First-principles data

SrFe3Ge2 (space group P6_3/mmc) / r2SCAN / ε″ (interband, 3 eV) 8.5 / ε″ (interband, 5 eV) 6.2
NaInThCl6 (space group P-31c) / r²SCAN+rVV10 / minimum Th–Cl interatomic distance 2.69 Å / minimum Na–Cl interatomic distance 2.78 Å / minimum In–Cl interatomic distance 3.13 Å
RbCoRuF6 (space group P-1) / r²SCAN+U / cell volume per atom 15.6 A^3/atom
C15H9NO3 (space group P2_1) / r²SCAN+rVV10 / E_hull 409 meV per atom / cohesion energy 5.35 eV per atom / density ρ 1.48 g/cc
NbPt5Al (space group P4/mmm) / r2SCAN / mean Bader atomic volume of niobium 11.6 Å^3 / mean Bader atomic volume of platinum 19.0 Å^3 / mean Bader atomic volume of aluminum 4.4 Å^3
Cs2Zr7CCl18 (space group R-3) / r²SCAN+rVV10 / energy offset ΔE to the next same-spin valence band 0.00 eV
Ca2YPt3 (space group Cmmm) / r2SCAN / (ρλ)_max (worst transport axis) 15.3 ×10⁻¹⁶ Ω m²
NbW3Be8 (space group P3m1) / r2SCAN / ΔHf -0.29 eV per atom
V6MnSi (space group Pm-3) / r2SCAN / modulus of rigidity 106 GPa / Young's modulus 264 GPa / negative ratio of transverse to axial strain 0.25 / density ρ 6.29 g/cc / bulk modulus 172 GPa / universal anisotropy 0.03
Ba2GeAsN (space group P2_1/m) / r²SCAN+rVV10 / elastic tensor component C11 86.0 GPa / elastic tensor component C12 32.1 GPa / elastic tensor component C13 36.6 GPa / elastic tensor component C22 62.2 GPa / elastic tensor component C23 26.5 GPa / elastic tensor component C33 82.3 GPa
Ti2AgAu (space group Pmma) / r2SCAN / unscreened plasma energy of the conduction electrons 3.33 eV / smallest principal value of unscreened ħω_p 2.54 eV / lowest plasmon frequency 12.17 eV / −ε′/ε″ (633 nm) 0.22 / solar absorptance αs (opaque) 42 % / luminous transmittance of a 10 nm thick film 21 %
C26H36N2O6P2 (space group P-1) / r²SCAN+rVV10 / VB1–VB2 splitting 0.31 eV
GaMo3S6 (space group Imm2) / r2SCAN / ΔHf -0.88 eV per atom
ScRh2B3 (space group Cmcm) / r2SCAN / ε″ (interband, 0.5 eV) 38 / ε″ (interband, 0.75 eV) 32 / ε″ (interband, 1 eV) 23 / ε″ (interband, 1.25 eV) 19 / ε″ (interband, 1.5 eV) 19 / ε″ (interband, 2 eV) 21
Tl3TbBi2S6 (space group C2/m) / r²SCAN+rVV10 / effective mass of electrons at an angle of 7° to [10−1] 0.19 m_0 / me* along b 0.35 m_0 / effective mass of electrons at an angle of 13° to [101] 0.37 m_0
Sr3Mg2Zn (space group P4/mmm) / r2SCAN / reflectance at 450 nm 59 % / reflectance at 550 nm 61 % / reflectance at 633 nm 57 % / reflectance at 650 nm 56 %